Calculations on an O atom (bonded to 1 In, 2 Ga and 1 Zn at 1.83 to 2.46 Å) in InGaZnO4 in a low-density amorphous state at 5.53 g/cm³ (sample 6, generated by quenching, no defect introduced) with LAK on r²SCAN geometries (remark: such values missed their lab check; a learned potential made the glass) yield a quadrupole coupling C_Q of ¹⁷O of 4.20 MHz.